Calculations on Cd incorporated on the Cu sublattice (6-fold site) in LaCu7O12 (Im-3, #204) (1-in-14 replacement) with MACE-MPA-0 (machine-learned potential) yield a substitution energy of 0.05 eV. With r²SCAN, we obtain for the (100) surface of epsilon-HFeO2 (8.3 Å thin film) an electron affinity of 5.27 eV. With rev-vdW-DF2, we obtain for CaInGe (P63/mmc, #194) an enthalpy of formation of -0.45 eV atom⁻¹. Calculations on HfZr7S4 (C2/m, #12) (near configuration) with MACE-MPA-0 (machine-learned potential) yield an energy change ΔE on forming the pair from isolated defects of -0.004 eV.